RbBr (100)/Rb₂PtCl₆ (110) stack, lattice match 3 by r²SCAN+rVV10 => work of separation 0.131 J/m², shortest distance across 3.23 Å, interface dipole -0.319 eV
Sr₂TiO₄ (001) covered by Ta (110) by r²SCAN+rVV10 => spacing 2.31 Å
W(110) on LiF(001) (rock salt structure) by r²SCAN+rVV10 (remark: this method failed a lab check: a work of adhesion's change between two substrates) => work of separation 0.350 J/m², work of adhesion (at most twice the metal's surface energy) 0.348 J/m², contact angle 156 degrees
LaSe (100)/MoP (10-11) stack by r²SCAN+rVV10 => work of separation 2.42 J/m², shortest distance across 2.70 Å, contact potential -2.08 eV
In0.375Ga0.625As0.125Sb0.875/In0.375Al0.625As0.3125Sb0.6875 on GaSb(001) by HSE06 with spin–orbit coupling => electron barrier from the first layer into the second 0.495 eV, hole barrier from the first layer into the second 0.424 eV, computed first layer's gap 0.300 eV, computed second layer's gap 1.22 eV
PbTi₀.₂₅Ge₀.₇₅O₃/NaSbO₃ heterojunction on LSAT(001) by a dielectric-dependent hybrid with spin–orbit coupling => hole barrier from the first layer into the second 1.81 eV, computed first layer's gap 2.77 eV, computed second layer's gap 3.63 eV
NaLiSrSiO4 (I-4) by r2SCAN => shear modulus 48 GPa, Young's modulus 123 GPa
tetragonal BaTiO₃ (110)/Ba₂ZrO₄ (001) stack by r²SCAN+rVV10 => work of separation 0.714 J/m², shortest distance across 2.53 Å, interface dipole 1.13 eV
Fm-3m Cu(110) on F-43m CuI(110) by r²SCAN+rVV10 => shortest distance across 2.48 Å, interface dipole 0.228 eV
monoclinic BiGaHf₂O₈ (P2) by DD-r²SCANH with spin-orbit coupling => computed band gap 3.79 eV
P21/c HfO2(11-1) on P21/c La2SiO5(010) by r²SCAN+rVV10 => work of separation 1.11 J/m², shortest distance across 2.09 Å, interface dipole 1.42 eV
cubic ZnCr₅Se₈(311) (F-43m) by r2SCAN => surface energy 0.68 J/m²
CsK3Ge9 (I4mm) by G0W0@r²SCAN (with r²SCAN's spin-orbit coupling added) => computed least direct gap by G0W0 with spin-orbit coupling 2.20 eV, computed excess of the least direct gap over the band gap by G0W0 with spin-orbit coupling 0.14 eV
P63/mmc Ru(10-10) on P21/c HfO2(10-1) by r²SCAN+rVV10 (remark: this method failed a lab check: work of separation) => work of separation 1.72 J/m²
F-43m AlSb(111)B on P63/mmc SrCuAs(0001), fit 2 by r²SCAN+rVV10 => work of separation 1.52 J/m², shortest distance across 2.53 Å, interface dipole 2.17 eV
Al (110)/CaI₂ (0001) stack by r²SCAN+rVV10 (remark: this method failed a lab check: work of separation) => work of separation 0.229 J/m²
Pb (100)/BaTiF₆ (11-20) stack by r²SCAN+rVV10 => shortest distance across 2.83 Å, interface dipole -0.819 eV
monoclinic GeSi₂O₆ (C2) by HSE06 => computed band gap 6.81 eV
trigonal SiO₂ (01-11)/MgWO₄ (010) by r²SCAN+rVV10 with HSE06 band edges => valence offset (film less substrate) -0.726 eV, conduction offset (film less substrate) 2.32 eV
cubic ZnS (110)/LiC (101) stack by r²SCAN+rVV10 => work of separation 0.580 J/m², shortest distance across 2.02 Å, interface dipole 1.80 eV
orthorhombic Ti₃P (Pnma) by r2SCAN => density 4.68 g/cm³, cohesive energy 5.25 eV/atom, states at Fermi level 0.969 per eV per atom [measured: Ti3P (P42/n): density = 4.64 g/cm³ (X-ray)]
tetragonal Rb₄Ge₉ (I4mm) by HSE06 => computed band gap 1.47 eV
Ba₃P₂O₈ (0001)/Sr₃P₂O₈ (0001) by r²SCAN+rVV10 with HSE06 band edges => valence offset (film less substrate) 0.106 eV, conduction offset (film less substrate) -0.370 eV
PdSi (101) contact to NaBr (100), lattice match 2 by r²SCAN+rVV10 with HSE06 band edges (remark: this method failed a lab check: a barrier's change between two metals on one substrate) => electron barrier 2.30 eV, hole barrier 3.04 eV